Calculated properties

bond scission in HCOOH* to give HCO* and OH* on Mo(110) with a pre-existing CH2CHCH2 adlayer of density 2.7 nm⁻² (in-plane cell area 1.12 nm²) was studied in harmonic transition-state theory on rev-vdW-DF2 (remark: this method missed its lab check on clean surfaces' barriers; any barrier to entering the layer is left out), where its log10 of the reaction probability per collision from the gas (300 °C, if the layer doesn't block it) equals 0.0.
Within harmonic transition-state theory on RPBE//rev-vdW-DF2, HI* dissociation into H* and I* on PF3-covered Ru(0001) (PF3 coverage 2.9 nm⁻²) (in-plane cell area 1.02 nm²) (remark: any barrier to entering the layer is left out; the saddle is mainly another motion than the bond's breaking) is found to have a log10 of the reaction probability per collision from the gas (300 °C, if the layer doesn't block it) of -1.6.